At the DFT-r2SCAN level, CoNiSi₄(112) (#141) (ISPIN = 1) shows a vacuum work function of 5.04 eV.
At the DFT-r2SCAN level, CoAl₃(101̄2) (#194) (ISPIN = 1) shows a vacuum work function of 4.20 eV.
According to DFT-r2SCAN, Cr₃Tc₂C₄(101̄0) (#194) (ISPIN = 1) has a vacuum work function of 4.87 eV.
According to DFT-r2SCAN, D022 TaPt₃(112) has a vacuum work function of 5.16 eV.
At the DFT-r2SCAN level, the (021) surface of TaW2B (Cmcm) shows a vacuum work function of 4.64 eV.
At the DFT-r2SCAN level, HoScHg(101) (#62) shows a vacuum work function of 3.33 eV.
At the DFT-r2SCAN level, the (100) surface of Pt2B (P42/mnm) shows a vacuum work function of 5.12 eV.
According to DFT-r2SCAN, Ta₃Mo₄Re₂Fe(110) (#123) has a vacuum work function of 4.69 eV.
According to DFT-r2SCAN, Cu₃Ga(0001) (#194) has a vacuum work function of 4.87 eV.
According to r²SCAN+rVV10, LiGaGe₂Si₅As₂(112̄0) (#156) has a vacuum work function of 4.96 eV.
At the DFT-r2SCAN level, Fe₂MnGa(331) (#225) shows a vacuum work function of 4.33 eV.
At the DFT-r2SCAN level, TiWC₂(101̄7) (#166) shows a vacuum work function of 4.38 eV.
At the DFT-r2SCAN level, Ca₆Ta₇N₁₄(31̄2̄4) (#148) shows a vacuum work function of 2.03 eV.
According to DFT-r2SCAN, Zr₇B₂N₆(101̄5) (#164) has a vacuum work function of 2.53 eV.
According to DFT-r2SCAN, Sc₆GeSe₅(131) (#12) has a vacuum work function of 3.09 eV.
According to DFT-r2SCAN, TaMo(114) (#129) has a vacuum work function of 3.88 eV.
At the DFT-r2SCAN level, Co₂InP(001) (#59) (ISPIN = 1) shows a vacuum work function of 3.58 eV.
At the DFT-r2SCAN level, Sc₃CuAl₇Ge(113) (#47) shows a vacuum work function of 4.23 eV.
At the r²SCAN+rVV10 level, TaSiAs(001) (#129) shows a vacuum work function of 5.26 eV.
At the DFT-r2SCAN level, Y₃InN₂(101̄0) (#194) shows a vacuum work function of 2.90 eV.
According to DFT-r2SCAN, the (001) surface of Ta6O (C2/m) has a vacuum work function of 4.59 eV.
At the DFT-r2SCAN level, the (101) surface of CoNi2Pt (P4/mmm) shows a vacuum work function of 4.68 eV.
According to DFT-PBEsol, SrPd₂Al₂(100) (#139) has a vacuum work function of 3.72 eV.
In the lab, Zr (P63/mmc) shows a work function of 4.21 eV (polycrystal, thermionic). According to r²SCAN+D4, ω-zirconium(303̄1) has a vacuum work function of 3.24 eV.
At the DFT-r2SCAN level, BaOs₂Si₂(101) (#70) shows a vacuum work function of 3.83 eV.
At the r²SCAN+rVV10 level, CsNdCuTe₃(011) (#63) shows a vacuum work function of 5.21 eV.
At the DFT-r2SCAN level, BaHgSn(101̄2) (#194) shows a vacuum work function of 3.26 eV.
At the DFT-r2SCAN level, CoGa₄(112̄3) (#166) (ISPIN = 1) shows a vacuum work function of 4.39 eV.
According to DFT (LDA), Sc₂WOs₃(112̄0) (#194) has a vacuum work function of 4.35 eV.
At the DFT-r2SCAN level, the (110) surface of tau-MnAl (P4/mmm) shows a vacuum work function of 4.56 eV.
At the DFT-r2SCAN level, the (0001) surface of Mn4FeGe3 (P-31m) shows a vacuum work function of 4.14 eV.
According to DFT-r2SCAN, LiLaMg₂(112) (#131) has a vacuum work function of 3.22 eV.